Calculated properties

HSE06 on r2SCAN geometries predicts that an In atom (bonded to 5 O at 2.00 to 2.43 Å) in amorphous InGaZnO4 of low density (4.75 g/cm³) (defect-free, quenched sample 6) (remark: such values missed their lab check, which had only other elements; a learned potential made the glass) has a quadrupole coupling C_Q of ¹¹⁵In of -363 MHz.